DFT results

| Crystal | Symmetry | Method | Result | lab value |
|---|---|---|---|---|
| BiCuO2 | R-3m | HSE06 hybrid DFT | calculated E_g (direct) 2.97 eV | - |
| rock salt chromium arsenide | - | r2SCAN+rVV10 | volumetric mass density 6.26 g/cc; E_coh 3.69 eV atom⁻¹; DOS at E_F 0.337 per eV per atom | CrAs (B31 (MnP type), Pnma): density 6.81 g/cm³ |